- C [Fd-3m], in shear on (111) along [11-2], other stresses relaxed: r²SCAN d(C–C) (most elongated C–C bond, shear strain γ = 17.5%) 1.613 angstrom, d(C–C) (most elongated C–C bond, shear strain γ = 21%) 1.628 angstrom, d(C–C) (most elongated C–C bond, shear strain γ = 24.5%) 1.644 angstrom, d(C–C) (most elongated C–C bond, shear strain γ = 28%) 1.659 angstrom, d(C–C) (most elongated C–C bond, shear strain γ = 31.5%) 1.693 angstrom, d(C–C) (most elongated C–C bond, shear strain γ = 33.2%) 1.727 angstrom